Calculated properties

InGaZnO4 (amorphous, low density, 4.75 g/cm³), O atom (neighbours Zn at 1.87 Å (which has 3 O), Zn at 1.95 Å (4 O), Ga at 2.04 Å (3 O); 2.96 Å from the defect) at an O vacancy (charge 0; the missing O was bonded to 1 In and 2 Ga; nearest metals Ga at 1.5 Å, In at 1.9 Å, Ga at 2.7 Å, Zn at 3.2 Å and Zn at 3.3 Å), 1 eV smearing, energy calibration from the experimental ZnO peak position / r²SCAN with half a core hole (remark: not checked against measurements; a learned potential made the glass) / peak cross-section of the O K-edge absorption (1st of 5 peaks): 0.95 Mb / peak cross-section of the O K-edge absorption (2nd of 5 peaks): 1.06 Mb / peak cross-section of the O K-edge absorption (3rd of 5 peaks): 1.04 Mb / peak cross-section of the O K-edge absorption (4th of 5 peaks): 0.45 Mb / peak cross-section of the O K-edge absorption (5th of 5 peaks): 0.47 Mb